Calculated properties

Compound; Space group; System; Method; Remark; Result
SrCa3Ru2Ga2; #8; -; PBEsol; -; "density of states within about 0.4 eV of the Fermi level 0.677 states/eV per atom; energy of mixing from Sr2RuGa and Ca2RuGa in the R3m structure 2.296 meV/atom"
NaLiFe2P2; P4mm; Se substituting for P (site 2 of 2), 1 in 8; r2SCAN; doubtful; density of states within about 0.4 eV of the Fermi level 0.428 states/eV per atom